DFT results

trigonal BaCaZn2Si2 (P-3m1, #164) by r²SCAN => D(EF) 0.19 per eV per atom
triclinic C16H13ClN2S (P-1, #2) by r²SCAN+rVV10 => number of 3p electrons per sulfur atom in filled states 3.8, barycentre of the filled part of the S 3p band referenced to the valence band edge Ev -3.66 eV, number of 3p electrons per chlorine atom in filled states 5.1, barycentre of the filled part of the Cl 3p band referenced to the valence band edge Ev -3.77 eV
triclinic Fe2(C2O4)(HPO4)2·2H2O (P-1, #2) by r²SCAN+U+rVV10 => effective mass of electrons along the crystallographic a axis 35 mₑ
cubic Hf2Co (Fd-3m, #227) by r²SCAN => optical absorption per unit volume of a small spherical particle in water between 400 and 700 nm 12 μm²/μm³, optical absorption per unit volume of a small spherical particle in water between 700 and 1350 nm 4.4 μm²/μm³
tetragonal Mn2Ni9Ir (P4/mmm, #123) by r²SCAN => number of 3d electrons per manganese atom in filled states 5.7, occupied Mn 3d band center relative to the Fermi level -2.66 eV, number of 3d electrons per nickel atom in filled states 8.8, occupied Ni 3d band center relative to the Fermi level -2.32 eV, number of 5d electrons per iridium atom in filled states 8.1, occupied Ir 5d band center relative to the Fermi level -3.71 eV
tetragonal BaMg2Zn2 (I4/mmm, #139) by r²SCAN => mean Ba Bader volume 29.3 Å^3, mean Mg Bader volume 12.2 Å^3, mean Zn Bader volume 38.1 Å^3
orthorhombic LaMn4Si2 (Cmmm, #65) by r²SCAN => logarithmic volume derivative of the magnetic moment 0.68, bulk modulus of elasticity 81.6 GPa
orthorhombic CrFe2CoP2 (Pmc2_1, #26) by r²SCAN => logarithmic volume derivative of the magnetic moment 2.30, bulk modulus of elasticity 148 GPa
monoclinic La3YS4 (C2/m, #12) by r²SCAN => interband ε2 at 0.5 eV 21, interband ε2 at 0.75 eV 7.2, interband ε2 at 1 eV 3.6, interband ε2 at 1.25 eV 2.2, interband ε2 at 1.5 eV 1.9, interband ε2 at 2 eV 1.8
monoclinic ScRh3As2 (C2/m, #12) by r²SCAN => resistivity × MFP, worst axis 137 ×10⁻¹⁶ Ω m²
tetragonal vanadium(III) nitride (I4_1md, #109) by r²SCAN => mean V Bader volume 7.8 Å^3, mean N Bader volume 9.1 Å^3
orthorhombic SrAg5Ga2 (Immm, #71) by r²SCAN => interband ε2 at 0.5 eV 76, interband ε2 at 0.75 eV 40, interband ε2 at 1 eV 34, interband ε2 at 1.25 eV 30, interband ε2 at 1.5 eV 20, interband ε2 at 2 eV 12
Ca2Pd5Sn3 (Cmc21) by r²SCAN => mean Bader effective charge QB of Ca 1.40 e, mean Bader effective charge QB of Pd -0.72 e, mean Bader effective charge QB of Sn 0.27 e
tetragonal LaPdSn5 (P4/mmm, #123) by r²SCAN => Pd NQCC (absolute value) 3.03 MHz, highest zero-field quadrupole resonance frequency of the Pd nuclei 0.909 MHz
tetragonal Pd2PtIn (P4/mmm, #123) by r²SCAN (remark: metallic, and in good metals electrons carry most of the heat) => electronic contribution to the thermal conductivity at 300 K (Wiedemann–Franz law) 63 W/(m K), B/G 3.47, vl 4.29 km s⁻¹, transverse elastic wave velocity vt 1.96 km s⁻¹, mean acoustic wave velocity 2.20 km s⁻¹, Debye temperature 260 K, minimum lattice thermal conductivity 0.72 W/(m K)
tetragonal Zr9Cu2P4 (P4/mbm, #127) by r²SCAN => mean Bader effective charge QB of Zr 1.04 e, mean Bader effective charge QB of Cu -1.01 e, mean Bader effective charge QB of P -1.84 e